Computed values

Formula  Symmetry  System  Method  Result
yttrium disulfide  No. 136  -  DFT (PBEsol)  DOS near EF (about ±0.2 eV) 1.214 states/eV per atom
Fr2HfF6  No. 164  -  DFT (PBEsol)  cell volume per atom 20.1 Å3/atom
KLi3S2  No. 166  -  MACE-MPA-0 (machine-learned potential)  Hill shear modulus 12.59 GPa; Young's modulus (Voigt–Reuss–Hill average) 32.65 GPa; elastic modulus C11 58.61 GPa; elastic modulus C12 30.45 GPa; elastic modulus C13 0.62 GPa; elastic modulus C33 63.80 GPa
Ba2SnIn  Cm  -4.5% uniaxial strain along [100]  r2SCAN meta-GGA  cell volume per atom 46.2 Å3/atom